r2SCAN with half a core hole gives an O atom (neighbours Ga at 1.82 Å (which has 4 O), Ga at 1.86 Å (4 O), In at 2.23 Å (6 O)) in amorphous InGaZnO4 (cooled at 3 K/ps) (defect-free, quenched sample 4, 1 eV broadening, energy scale calibrated to ZnO's measured peak) (remark: not checked against measurements; a learned potential made the glass) an absolute height of the 1st of 2 peaks in the oxygen K-edge absorption spectrum of 0.93 Mb and a X-ray absorption cross-section σ at the 2nd of 2 O K-edge peaks of 1.18 Mb.